Simulation summary

When extra H atom at an interstitial site near the amorphous HfO<sub>2</sub>/amorphous In<sub>2</sub>O<sub>3</sub> interface (z = 5.4 Å into a-HfO<sub>2</sub> (z = 0 at interface 2), nearest bonded atoms 1 O at q = +1 and 2 Hf at q = -1) is calculated with TASK (remark: one site in one model; a metastable level in HSE06; the same calculation in HSE06 missed its lab check), the transition level above valence band of amorphous In2O3 (0/-1) is 0.86 eV.